Simulation summary

[LDA] wurtzite MgTe (space group P63mc): effective mass of electrons = 0.16 m0
[AK13] Cu2MnSiSe4 (space group I-42m): effective mass of electrons = 1.60 m0
[GGA-PBEsol] PdLa4O7 (space group C2/m), -4.5% axial strain in the [100] direction (remark: doubtful: the gap is so narrow that the bands may be inverted): effective mass of electrons = 0.47 m0
[vdW-DF-cx] NbAlLu2O7 (space group Cm), biaxial ε_∥ = -0.8%, (001) plane (remark: doubtful): effective mass of electrons = 2.52 m0
[MS2] Zn4PbSe5 (space group I-4m2): effective mass of electrons = 0.48 m0
[HSE06+D3(BJ)] C2H6Br5SeTa (space group Cmc21), biaxial ε_∥ = +1.6%, (100) plane (remark: doubtful): effective mass of electrons = 3.44 m0
[rSCAN] Co4LuNaO8 (space group F-43m): effective mass of electrons = 0.92 m0
[mBJ] C (space group C2/m): effective mass of electrons = 0.46 m0; vs experiment: C (diamond, Fd-3m): electron mass 0.386 m_e (single crystal, conductivity, time-resolved cyclotron resonance)
[HSE] KAg3ZrSe2S2 (space group Cmm2), +3% biaxial strain in the (001) plane, other dimensions held: effective mass of electrons = 0.34 m0
[HSE06+D3] LaFCl2 (space group R3m), +1.5% axial strain in the [1-100] direction (remark: doubtful: the cell may not be fully relaxed): effective mass of electrons = 1.30 m0
[GLLB-SC] monoclinic benzene (C6H6) (space group P21/c): effective mass of electrons = 1.88 m0
[SCAN] AuNaCl4 (space group C2/c): effective mass of electrons = 1.40 m0
[AK13] AlSiTe3 (space group C2/m): effective mass of electrons = 0.65 m0
[HSE] GaSc5N6 (space group C2/m), biaxial ε_∥ = +3%, (001) plane (remark: doubtful): effective mass of electrons = 0.33 m0
[HISS] Be2Cd3STe4 (space group Cm), [010]–[100] shear strain: +1.5%: effective mass of electrons = 0.18 m0
[rev-vdW-DF2] h-BN (space group P63/mmc), -2.4% uniaxial strain along [1-100]: effective mass of electrons = 0.52 m0